Calculated properties

| compound | symmetry | case | theory | remark | result |
|---|---|---|---|---|---|
| monoclinic ZrO2 | P21/c | C on O's site next to Si on Zr's site, charge +3, spin 1/2, on the O site with 3 Zr at a mean 2.09 Å, about C1 symmetry, nucleus: Zr with 7 O at 2.05 to 2.46 Å, 3.21 Å from the atom with the most spin | HSE06 hybrid DFT | the isotropic part is numerically unsure by about 3 MHz; the isotropic part lacks core polarization | isotropic ⁹¹Zr hyperfine coupling a -25.6 MHz |
| amorphous In-Ga-Zn-O (In:Ga:Zn = 5:1:6) | - | O atom (bonded to 1 In, 1 Ga and 1 Zn; 2.97 Å from the defect) at an O vacancy with one H 2.1 Å away (charge -1; as H on metal; the missing O was bonded to 2 In and 2 Zn; the metals nearest to the vacant site are In at 1.4 Å, Zn at 2.2 Å, Zn at 2.6 Å, Zn at 2.7 Å and In at 2.7 Å) | LAK on r2SCAN geometries | such values missed their lab check; a learned potential made the glass; the structure isn't a minimum in HSE06; it may ionize in a larger cell; metals trap two of the electrons, and in HSE06 such forms are almost never as stable as charge +1 | quadrupole coupling C_Q of ¹⁷O 3.46 MHz |
| Si2N2O | Cmc21 | Al on Si's site next to Al on Si's site, charge +1, spin 3/2, about C1 symmetry, nucleus: N with 2 Si at 1.77 Å and 1 Al at 1.90 Å, 2.88 Å from the atom with the most spin | DD-PBE0 on HSE06 geometries | - | isotropic ¹⁴N hyperfine coupling a 8.86 MHz; axial ¹⁴N hyperfine coupling b (A∥ = a + 2b) 12.8 MHz; quadrupole coupling eQVzz/h of ¹⁴N 4.97 MHz; net spin on the atom (in its Voronoi cell) 0.820 electrons |
| a-HfO<sub>2</sub>/a-Al<sub>2</sub>O<sub>3</sub> stack | - | O atom (bonded to 3 Al at 1.74 to 2.01 Å; 4.7 Å from the defect's centre; 2.5 Å into the amorphous Al2O3 from the interface) at an O vacancy (charge 0; 0.1 Å into the amorphous Al2O3 from the interface) in a stack | r2SCAN ΔSCF on HSE06 geometries | atoms' shifts narrowly missed their lab check; one small model of the interface; a lower structure may be missing | core-level O 1s binding-energy shift (relative to the mean line inside the amorphous Al2O3 without the defect) -0.51 eV |
| Sb2Te3 | - | recoiling Sb atom, tetradymite structure, bonded to 6 Te, 140-atom cell at 0 K, at r2SCAN+rVV10's lattice, kicked along [-0.49 -0.51 1 -0.26], 24° from pointing at a bonded neighbour, on a line that passes 1.3 Å from the Te atom 2.9 Å ahead, one trajectory after a recoil of 13.1 eV | r2SCAN molecular dynamics | - | potential energy over the perfect crystal's (at 861.74 fs) 6.76 eV; potential energy over the perfect crystal's (at 1289.24 fs) 5.19 eV |
| hydroxyl-covered m-HfO<sub>2</sub>(-111) with terminal OH at 2.3/nm², bridging OH at 2.3/nm² and H<sub>2</sub>O at 2.3/nm² | - | surface Hf atom (bonded to 6 O, and to O of the adsorbate; 1.9 Å below the adsorbate-free surface's top heavy atom) beside the adsorbed product of the step O-H* + Ti(OiPr)4 → O-Ti(OiPr)3* + iPrOH, adsorption density 0.76 nm⁻² | r2SCAN on r2SCAN+rVV10 geometries | the product may have lower forms | Bader charge of Hf (ground state) 2.65 e; Bader charge of Hf (with the core hole, counting its charge) 2.80 e |
| molybdenum silicide (MoSi<sub>2</sub>) | I4/mmm | (001) cleavage through a layer of substitutional Si on Mo sites, C11b structure, Si at 2.44 per nm² or 1/4 per planar primitive cell, no net charge, cut between layers 1.33 Å apart, symmetric Si termination | r2SCAN meta-GGA | not checked against measurements | change in the relaxed work of separation per Si atom (its segregation energy from the crystal to the new surface, negative if it embrittles) -2.93 eV; relative change in the relaxed work of separation (from the pure crystal's) -23.2 %; relaxed work of separation (both faces together) 3.78 J/m² |
| MgZn7Se8 | F-43m | interstitial P, an ordered alloy | HSE06 hybrid DFT | a lower state may be missing; this method missed its lab check on levels | zero phonon line (hole capture at charge 0) 1.41 eV; relaxation energy (hole capture at charge 0) 1.08 eV |